Calculations on a surface Ir atom (bonded to 9 Ir, and to N of the adsorbate; 1.1 Å below the adsorbate-free surface's top heavy atom) beside intact adsorbed N2 on Ir(111), with a quarter layer of O in fcc hollows (2×2) (coverage 0.98 per nm²) with r²SCAN+rVV10 yield a shortest bond length Ir-Ir of 2.73 Å, a longest bond length Ir-Ir of 2.79 Å and a bond length Ir-N (to the adsorbate) of 1.93 Å.